Simulation summary

Formula & Symmetry & Functional & Volume [Å³ per atom] \\
\hline
ordered ZrSi₀.₅Ge₀.₅ & Pmn2₁, orthorhombic & r2SCAN & 18 \\